With HISS, we obtain for a Cu interstitial in α-Al2O3 [R-3c, no. 167] (total magnetic moment 1 μB for q = 0 and 0 μB for q = -1, metastable configuration at q = -1) (remark: one charge is never the lowest (negative U); one vibration describes it poorly; such barriers missed their lab check, and real ones can be far lower) a classical capture barrier from the configuration-coordinate curves (electron capture at charge 0) of 0.04 eV and a Marcus capture barrier (electron capture at charge 0) of 0.03 eV.

Calculations on substitutional Si on the As site complexed with a missing Ga atom in GaAs (total magnetic moment 1 μB for q = -1 and 0 μB for q = -2) with DD-r²SCAN (remark: one charge is never the lowest (negative U); from an extrapolated curve; such barriers missed their lab check, and real ones can be far lower) yield a classical capture barrier from the configuration-coordinate curves (hole capture at charge -2) of 0.58 eV.

Calculations on substitutional P on the O site in ZnO (total magnetic moment 0 μB for q = +5 and 1 μB for q = +4, metastable configuration at q = +5) with DFT (r2SCAN) (remark: it has rearranged away from the named sites; the same atoms are lower as another defect; one charge is never the lowest (negative U); an unsure charge correction; from an extrapolated curve; such barriers missed their lab check, and real ones can be far lower) yield a classical capture barrier from the configuration-coordinate curves (electron capture at charge +5) of 0.00 eV, a Marcus capture barrier (electron capture at charge +5) of 0.00 eV, a classical capture barrier from the configuration-coordinate curves (hole capture at charge +4) of 0.17 eV and a Marcus capture barrier (hole capture at charge +4) of 0.16 eV.

With DFT (r2SCAN), we obtain for a missing Ga atom complexed with a H interstitial in monoclinic Ga2O3 (on Ga bonded to 4 O at 1.84 Å on average, magnetization 2 μB per cell at charge 0 and 1 μB per cell at charge -1, not the lowest-energy form at charge 0) (remark: one charge is never the lowest (negative U); the spin is unsure; the host also self-traps holes; from an extrapolated curve; such barriers missed their lab check, and real ones can be far lower) a classical capture barrier from the configuration-coordinate curves (hole capture at charge -1) of 0.04 eV and a Marcus capture barrier (hole capture at charge -1) of 0.08 eV.

With DFT (r2SCAN), we obtain for a Fe interstitial in monoclinic HfO2 (total magnetic moment 3 μB for q = +3 and 4 μB for q = +2) (remark: the spin is unsure; a lower electronic state was found; the host also self-traps holes; such barriers missed their lab check, and real ones can be far lower) a classical capture barrier from the configuration-coordinate curves (hole capture at charge +2) of 0.02 eV and a Marcus capture barrier (hole capture at charge +2) of 0.02 eV.

Calculations on substitutional Se on the O site in baddeleyite (ZrO2) (O site, CN = 3 (Zr), d_avg = 2.09 Å, M = 1 μB (q = +1), 0 μB (q = 0)) with DD-r²SCAN (remark: it has rearranged away from the named sites; one charge is never the lowest (negative U); the host also self-traps holes; from an extrapolated curve; such barriers missed their lab check, and real ones can be far lower) yield a classical capture barrier from the configuration-coordinate curves (hole capture at charge 0) of 0.72 eV.

With HISS, we obtain for substitutional Mo on the Sn site in rutile SnO2 (total magnetic moment 0 μB for q = +2 and 1 μB for q = +1) (remark: such barriers missed their lab check, and real ones can be far lower) a classical capture barrier from the configuration-coordinate curves (electron capture at charge +2) of 0.57 eV, a Marcus capture barrier (electron capture at charge +2) of 0.61 eV, a classical capture barrier from the configuration-coordinate curves (hole capture at charge +1) of 0.08 eV and a Marcus capture barrier (hole capture at charge +1) of 0.06 eV.

With DFT (r2SCAN), we obtain for substitutional Ir on the Al site in AlN (total magnetic moment 3 μB for q = -1 and 2 μB for q = -2) (remark: from an extrapolated curve; such barriers missed their lab check, and real ones can be far lower) a classical capture barrier from the configuration-coordinate curves (electron capture at charge -1) of 0.01 eV.

Calculations on substitutional N on the O site in ordered Hf0.5Zr0.5O2 [Pc, no. 7] (2Hf+1Zr-coordinated O site (mean 2.11 Å), net spin polarization 1 μB in the 0 charge state and 0 μB in the -1 charge state, -1 state taken in its metastable configuration) with DD-r²SCAN (remark: one charge is never the lowest (negative U); the host also self-traps holes; from an extrapolated curve; such barriers missed their lab check, and real ones can be far lower) yield a classical capture barrier from the configuration-coordinate curves (hole capture at charge -1) of 0.47 eV.

With DFT (r2SCAN), we obtain for C on Si's site next to C on Si's site in β-Si3N4 [P63/m] (net spin 1 μB at charge -1 and 0 μB at charge -2, in a metastable form at charge -2) (remark: one charge is never the lowest (negative U); from an extrapolated curve; such barriers missed their lab check, and real ones can be far lower) a classical capture barrier from the configuration-coordinate curves (hole capture at charge -2) of 1.78 eV.

Calculations on substitutional Hf on the In site complexed with an O self-interstitial in monoclinic ZnGaInO4 [P2/m, no. 10] (cations ordered, In site, first shell of 6 O with mean distance 2.19 Å, m_tot = 0 μB at q = +1 and 1 μB at q = 0, metastable (not lowest-energy) state at q = +1) with DD-r²SCAN (remark: a lower electronic state was found; one charge is never the lowest (negative U); such barriers missed their lab check, and real ones can be far lower) yield a classical capture barrier from the configuration-coordinate curves (hole capture at charge 0) of 0.00 eV.

Calculations on a missing O atom in zircon (ZrSiO4) (total magnetic moment 0 μB for q = 0 and 1 μB for q = -1) with DFT (r2SCAN) (remark: from an extrapolated curve; such barriers missed their lab check, and real ones can be far lower) yield a classical capture barrier from the configuration-coordinate curves (electron capture at charge 0) of 0.07 eV and a Marcus capture barrier (electron capture at charge 0) of 0.08 eV.

Calculations on Ni on Hf's site in HfSiO4 [I41/amd] (net spin 2 μB at charge -2 and 1 μB at charge -3) with hybrid DFT (HSE06) (remark: the carrier changes its orbital on the way; such barriers missed their lab check, and real ones can be far lower) yield a classical capture barrier from the configuration-coordinate curves (electron capture at charge -2) of 0.06 eV and a Marcus capture barrier (electron capture at charge -2) of 0.05 eV.

With DFT (r2SCAN), we obtain for substitutional N on the O site in tetragonal GeO2 (total magnetic moment 1 μB for q = +2 and 0 μB for q = +1, metastable configuration at q = +2) (remark: one charge is never the lowest (negative U); one charge would lose its carrier to a band; such barriers missed their lab check, and real ones can be far lower) a classical capture barrier from the configuration-coordinate curves (electron capture at charge +2) of 0.12 eV.

Calculations on Al on Ga's site next to a vacancy of Ga in wurtzite GaN [P63mc] (net spin 2 μB at charge -1 and 1 μB at charge -2) with DD-r²SCAN (remark: from an extrapolated curve; such barriers missed their lab check, and real ones can be far lower) yield a classical capture barrier from the configuration-coordinate curves (electron capture at charge -1) of 0.36 eV and a classical capture barrier from the configuration-coordinate curves (hole capture at charge -2) of 1.30 eV.

With DD-r²SCAN, we obtain for substitutional La on the Ca site in cubic CaF2 (total magnetic moment 1 μB for q = 0 and 0 μB for q = -1, metastable configuration at q = -1) (remark: a lower electronic state was found; such barriers missed their lab check, and real ones can be far lower) a classical capture barrier from the configuration-coordinate curves (electron capture at charge 0) of 0.08 eV and a Marcus capture barrier (electron capture at charge 0) of 0.08 eV.

With HISS, we obtain for substitutional Zn on the Y site in cubic Y2O3 (Y site, CN = 6 (O), d_avg = 2.28 Å, M = 1 μB (q = 0), 0 μB (q = -1)) (remark: the same atoms are lower as another defect; such barriers missed their lab check, and real ones can be far lower) a classical capture barrier from the configuration-coordinate curves (electron capture at charge 0) of 2.23 eV and a Marcus capture barrier (electron capture at charge 0) of 2.23 eV.

Calculations on Sb on a lattice site complexed with a Si self-interstitial in Si (net spin moment of 0 μB for the +1 charge state and 1 μB for the 0, metastable (not ground-state) structure at +1 and 0) with DD-r²SCAN (remark: from an extrapolated curve; such barriers missed their lab check, and real ones can be far lower) yield a classical capture barrier from the configuration-coordinate curves (electron capture at charge +1) of 0.20 eV.

Calculations on substitutional C on the Si site complexed with a H interstitial in α-quartz SiO2 [P3221, no. 154] (total magnetic moment 1 μB for q = 0 and 0 μB for q = -1, metastable configuration at q = -1) with DD-r²SCAN (remark: it has rearranged away from the named sites; one charge is never the lowest (negative U); such barriers missed their lab check, and real ones can be far lower) yield a classical capture barrier from the configuration-coordinate curves (electron capture at charge 0) of 0.02 eV and a Marcus capture barrier (electron capture at charge 0) of 0.01 eV.

With DD-r²SCAN, we obtain for substitutional Tc on the In site in c-In2O3 (on In bonded to 6 O at 2.19 Å on average, magnetization 2 μB per cell at charge +2 and 3 μB per cell at charge +1, not the lowest-energy form at charge +1) (remark: the host also self-traps holes; such barriers missed their lab check, and real ones can be far lower) a classical capture barrier from the configuration-coordinate curves (hole capture at charge +1) of 0.17 eV and a Marcus capture barrier (hole capture at charge +1) of 0.10 eV.

Calculations on substitutional Ni on the Cd site in CdTe (total magnetic moment 2 μB for q = 0 and 1 μB for q = -1) with DD-r²SCAN (remark: such barriers missed their lab check, and real ones can be far lower) yield a classical capture barrier from the configuration-coordinate curves (electron capture at charge 0) of 0.08 eV, a Marcus capture barrier (electron capture at charge 0) of 0.07 eV and a Marcus capture barrier (hole capture at charge -1) of 2.20 eV.

With DFT (r2SCAN), we obtain for substitutional O on the C site complexed with substitutional Sc on the Si site in 4H-SiC (hk pair with h on the C sublattice and k on the Si sublattice, net magnetic moment 0 μB when the charge is +1 and 1 μB when it is 0) (remark: such barriers missed their lab check, and real ones can be far lower) a classical capture barrier from the configuration-coordinate curves (hole capture at charge 0) of 0.65 eV.

Calculations on substitutional Os on the Ti site in rutile TiO2 (total magnetic moment 2 μB for q = +2 and 3 μB for q = +1) with DD-r²SCAN (remark: depends on the cell's size; the host also self-traps holes; from an extrapolated curve; such barriers missed their lab check, and real ones can be far lower) yield a classical capture barrier from the configuration-coordinate curves (hole capture at charge +1) of 0.11 eV.

Calculations on B on N's site in BN [F-43m] (net spin 1 μB at charge +1 and 2 μB at charge 0) with HISS (remark: the spin is unsure; a lower electronic state was found; from an extrapolated curve; such barriers missed their lab check, and real ones can be far lower) yield a classical capture barrier from the configuration-coordinate curves (electron capture at charge +1) of 2.14 eV.

With hybrid DFT (HSE06), we obtain for substitutional Sn on the La site in A-type La2O3 (total magnetic moment 1 μB for q = 0 and 0 μB for q = -1) (remark: one charge is never the lowest (negative U); such barriers missed their lab check, and real ones can be far lower) a classical capture barrier from the configuration-coordinate curves (electron capture at charge 0) of 0.40 eV and a Marcus capture barrier (electron capture at charge 0) of 0.35 eV.

Calculations on C on N's site in Si2N2O [Cmc21] (net spin 0 μB at charge +1 and 1 μB at charge 0) with HISS (remark: such barriers missed their lab check, and real ones can be far lower) yield a classical capture barrier from the configuration-coordinate curves (hole capture at charge 0) of 0.06 eV and a Marcus capture barrier (hole capture at charge 0) of 0.07 eV.

With HISS, we obtain for Cu on In's site in zinc-blende InP [F-43m] (net spin 1 μB at charge -1 and 0 μB at charge -2) (remark: such barriers missed their lab check, and real ones can be far lower) a classical capture barrier from the configuration-coordinate curves (electron capture at charge -1) of 1.09 eV, a Marcus capture barrier (electron capture at charge -1) of 1.16 eV and a Marcus capture barrier (hole capture at charge -2) of 0.71 eV.

Calculations on substitutional Ag on the Zn site in ZnSe (total magnetic moment 1 μB for q = 0 and 0 μB for q = -1) with HISS (remark: from an extrapolated curve; such barriers missed their lab check, and real ones can be far lower) yield a classical capture barrier from the configuration-coordinate curves (hole capture at charge -1) of 0.12 eV.

With DFT (r2SCAN), we obtain for Pd on Ga's site in zinc-blende GaP [F-43m] (net spin 2 μB at charge +1 and 3 μB at charge 0) (remark: the spin is unsure; from an extrapolated curve; such barriers missed their lab check, and real ones can be far lower) a classical capture barrier from the configuration-coordinate curves (hole capture at charge 0) of 0.00 eV.

Calculations on P on Ge's site next to a vacancy of Ge in diamond-cubic Ge [Fd-3m] (net spin 1 μB at charge -2 and 0 μB at charge -3) with DD-r²SCAN (remark: less sure for a partly filled level; such barriers missed their lab check, and real ones can be far lower) yield a classical capture barrier from the configuration-coordinate curves (electron capture at charge -2) of 0.02 eV, a Marcus capture barrier (electron capture at charge -2) of 0.02 eV and a Marcus capture barrier (hole capture at charge -3) of 1.42 eV.